When MgPd4Sn3 (I4/mmm) is calculated with r2SCAN meta-GGA, the ε″ (interband, 0.5 eV) is 50, the ε″ (interband, 0.75 eV) is 49, the ε″ (interband, 1 eV) is 42, the ε″ (interband, 1.25 eV) is 26, the ε″ (interband, 1.5 eV) is 18 and the ε″ (interband, 2 eV) is 10.
We ran r2SCAN meta-GGA on GaPt3La4 (Pmm2) and found that its ε″ (interband, 0.5 eV) is 76, its ε″ (interband, 0.75 eV) is 46, its ε″ (interband, 1 eV) is 33, its ε″ (interband, 1.25 eV) is 24, its ε″ (interband, 1.5 eV) is 18 and its ε″ (interband, 2 eV) is 12.
When Ag5LaSr4 (P4/mmm) is calculated with r2SCAN meta-GGA, the ε″ (interband, 0.5 eV) is 52, the ε″ (interband, 0.75 eV) is 26, the ε″ (interband, 1 eV) is 12, the ε″ (interband, 1.25 eV) is 8.3, the ε″ (interband, 1.5 eV) is 6.6 and the ε″ (interband, 2 eV) is 7.1.
We ran r2SCAN meta-GGA on Zn6Ca5Sr (Cmmm) and found that its ε″ (interband, 3 eV) is 5.2 and its ε″ (interband, 5 eV) is 3.9.
When BiNd (Fm-3m) is calculated with r2SCAN+rVV10, the ε″ (interband, 0.5 eV) is 4.1, the ε″ (interband, 0.75 eV) is 12, the ε″ (interband, 1 eV) is 17, the ε″ (interband, 1.25 eV) is 14, the ε″ (interband, 1.5 eV) is 13 and the ε″ (interband, 2 eV) is 12.
When Pd3Pt2Cu6 (R-3m) is calculated with r2SCAN meta-GGA, the ε″ (interband, 3 eV) is 9.7 and the ε″ (interband, 5 eV) is 5.1.
When AlMoRu2 (P4/mmm) is calculated with r2SCAN meta-GGA, the ε″ (interband, 3 eV) is 26 and the ε″ (interband, 5 eV) is 10.
We ran r2SCAN meta-GGA on ZnNiSr (P-6m2) and found that its ε″ (interband, 3 eV) is 7.8 and its ε″ (interband, 5 eV) is 2.2.
We ran r2SCAN meta-GGA on LuLa2S3 (P-3m1) and found that its ε″ (interband, 0.5 eV) is 38, its ε″ (interband, 0.75 eV) is 13, its ε″ (interband, 1 eV) is 5.5, its ε″ (interband, 1.25 eV) is 2.9, its ε″ (interband, 1.5 eV) is 2.1 and its ε″ (interband, 2 eV) is 2.3.
When NiAuBi3 (P21/m) is calculated with r2SCAN+rVV10, the ε″ (interband, 0.5 eV) is 53, the ε″ (interband, 0.75 eV) is 52, the ε″ (interband, 1 eV) is 52, the ε″ (interband, 1.25 eV) is 40, the ε″ (interband, 1.5 eV) is 38 and the ε″ (interband, 2 eV) is 27.
We ran r2SCAN meta-GGA on HfN (P63/mmc) and found that its ε″ (interband, 3 eV) is 4.9 and its ε″ (interband, 5 eV) is 9.7.
We ran r2SCAN meta-GGA on Zn6ScY (P4/mmm) and found that its ε″ (interband, 3 eV) is 20 and its ε″ (interband, 5 eV) is 7.0.
We ran r2SCAN meta-GGA on AuRh6Sc5 (Immm) and found that its ε″ (interband, 3 eV) is 12 and its ε″ (interband, 5 eV) is 13.
When InPt9La2 (Cmmm) is calculated with r2SCAN meta-GGA, the ε″ (interband, 3 eV) is 13 and the ε″ (interband, 5 eV) is 6.8.
When Ba2Au5In3 (P-4m2) is calculated with r2SCAN meta-GGA, the ε″ (interband, 3 eV) is 7.2 and the ε″ (interband, 5 eV) is 5.5.
We ran r2SCAN meta-GGA on Sn2PdRuMg2Li2 (P-4m2) and found that its ε″ (interband, 0.5 eV) is 95, its ε″ (interband, 0.75 eV) is 35, its ε″ (interband, 1 eV) is 23, its ε″ (interband, 1.25 eV) is 13, its ε″ (interband, 1.5 eV) is 9.0 and its ε″ (interband, 2 eV) is 7.3.
We ran r2SCAN meta-GGA on Ir2Rh6Mo (C2/m) and found that its ε″ (interband, 3 eV) is 21 and its ε″ (interband, 5 eV) is 5.1.
We ran r2SCAN meta-GGA on CuRhSrSi2 (I-4m2) and found that its ε″ (interband, 0.5 eV) is 63, its ε″ (interband, 0.75 eV) is 44, its ε″ (interband, 1 eV) is 26, its ε″ (interband, 1.25 eV) is 13, its ε″ (interband, 1.5 eV) is 11 and its ε″ (interband, 2 eV) is 5.7.
We ran r2SCAN meta-GGA on ZnNi8Si2 (Immm) and found that its ε″ (interband, 3 eV) is 8.2 and its ε″ (interband, 5 eV) is 6.9.
When Sn8GaAu2 (C2/m) is calculated with r2SCAN meta-GGA, the ε″ (interband, 0.5 eV) is 164, the ε″ (interband, 0.75 eV) is 115, the ε″ (interband, 1 eV) is 83, the ε″ (interband, 1.25 eV) is 61, the ε″ (interband, 1.5 eV) is 38 and the ε″ (interband, 2 eV) is 19.
We ran r2SCAN meta-GGA on NiLa2 (Cmcm) and found that its ε″ (interband, 3 eV) is 11 and its ε″ (interband, 5 eV) is 4.8.
When GaNi4B (Immm) is calculated with r2SCAN meta-GGA, the ε″ (interband, 0.5 eV) is 99, the ε″ (interband, 0.75 eV) is 65, the ε″ (interband, 1 eV) is 42, the ε″ (interband, 1.25 eV) is 34, the ε″ (interband, 1.5 eV) is 25 and the ε″ (interband, 2 eV) is 15.
We ran r2SCAN meta-GGA on BiInPt5 (P4/mmm) and found that its ε″ (interband, 0.5 eV) is 79, its ε″ (interband, 0.75 eV) is 59, its ε″ (interband, 1 eV) is 73, its ε″ (interband, 1.25 eV) is 50, its ε″ (interband, 1.5 eV) is 39 and its ε″ (interband, 2 eV) is 30.
We ran r2SCAN meta-GGA on PtLaGe (P-6m2) and found that its ε″ (interband, 3 eV) is 11 and its ε″ (interband, 5 eV) is 8.7.
We ran r2SCAN meta-GGA on MnV3Ta2 (P63/mmc) and found that its ε″ (interband, 0.5 eV) is 47, its ε″ (interband, 0.75 eV) is 43, its ε″ (interband, 1 eV) is 45, its ε″ (interband, 1.25 eV) is 39, its ε″ (interband, 1.5 eV) is 41 and its ε″ (interband, 2 eV) is 36.
When GaIrCoMg (F-43m) is calculated with r2SCAN meta-GGA, the ε″ (interband, 3 eV) is 9.1 and the ε″ (interband, 5 eV) is 7.0.
We ran r2SCAN meta-GGA on Ti7VN8 (Fm-3m) and found that its ε″ (interband, 3 eV) is 3.0 and its ε″ (interband, 5 eV) is 6.7.
When MoTi8Si2 (C2/m) is calculated with r2SCAN meta-GGA, the ε″ (interband, 0.5 eV) is 84, the ε″ (interband, 0.75 eV) is 53, the ε″ (interband, 1 eV) is 41, the ε″ (interband, 1.25 eV) is 35, the ε″ (interband, 1.5 eV) is 30 and the ε″ (interband, 2 eV) is 22.
When CaAg2Ga2 (P4/nmm) is calculated with r2SCAN meta-GGA, the ε″ (interband, 3 eV) is 3.7 and the ε″ (interband, 5 eV) is 4.9.
When SrAg3Bi2 (C2/m) is calculated with r2SCAN+rVV10, the ε″ (interband, 3 eV) is 16 and the ε″ (interband, 5 eV) is 5.2.
We ran r2SCAN meta-GGA on U2CoC2H (Immm) and found that its ε″ (interband, 0.5 eV) is 35, its ε″ (interband, 0.75 eV) is 28, its ε″ (interband, 1 eV) is 27, its ε″ (interband, 1.25 eV) is 24, its ε″ (interband, 1.5 eV) is 21 and its ε″ (interband, 2 eV) is 15.
We ran r2SCAN meta-GGA on AuPd3La2 (Fmmm) and found that its ε″ (interband, 3 eV) is 13 and its ε″ (interband, 5 eV) is 7.2.